Calculated properties

crystal & space group & case & experiment & method & result \\
\hline
MoRu & Pm-3m, no. 221 & - & Mo0.5Ru0.5 (alloy): band gap 0 eV (a metal, no gap) & mBEEF & calculated E$_g$ 0.0 eV \\
FeCo$_6$Ni$_2$ & Immm, no. 71 & - & - & r2SCAN & average volume per atom 11 Å³/atom \\
ordered Mg$_{0.4}$Cd$_{0.6}$Se$_{0.2}$S$_{0.2}$Te$_{0.6}$ & C222$_1$, no. 20 & - & - & PET-OMAD-S+D3(BJ) (machine-learned potential) & average volume per atom 29 Å³/atom \\
Cu$_2$Pd$_5$ & C2/m, no. 12 & - & - & r2SCAN & average distance from the Cu site to its 12 nearest neighbors 2.697 angstrom \\
ordered In$_2$Se$_{0.5}$S$_{0.5}$ & Amm2, no. 38 & +0.5% biaxial strain parallel to (001) & - & PBEsol & D(E) averaged from about 0.2 eV below to about 0.2 eV above E$_F$ 0.259 states/eV per atom; E(ε) − E(0) 0.140 meV/atom; direction-averaged in-plane stress σ$_{ip}$ (positive for tension) 0.247 GPa \\
Co$_2$CuSn & Fm-3m, no. 225 & - & - & PBEsol & D(E) averaged from about 0.2 eV below to about 0.2 eV above E$_F$ 0.850 states/eV per atom; ⟨v$_F$⟩ 2.504 10⁵ m/s \\
hcp argon & - & - & - & HSE06+D3 & average volume per atom 42 Å³/atom \\
Al$_6$Te$_2$Se$_3$S & P3m1, no. 156 & +1% biaxial strain parallel to (0001) & - & PBEsol+D3 & electron effective mass m* 0.44 m0 \\